DFT results

K2CuBi in Cmcm / DFT-HSE06 / volume: 35 Å³/atom
Y3InN in Pm-3m, biaxial ε∥ = +2.25%, (001) plane / AM05 / volume: 23 Å³/atom
Na2Ga2TeSe3 in C2 / AM05 / volume: 28 Å³/atom
Y2Au2Ga in Cmmm / DFT-PBEsol / volume: 22 Å³/atom
Rb2SrSe2O8 in R-3m / r2SCAN0+SOC / volume: 16 Å³/atom
GeSi2 in P-3m1 / MS1 / volume: 21 Å³/atom
MnNiF6 in R-3 / PET-OMat-S (machine-learned potential) / volume: 12 Å³/atom
ZrTi4NbN6 in P3m1 / HSE12 / volume: 10 Å³/atom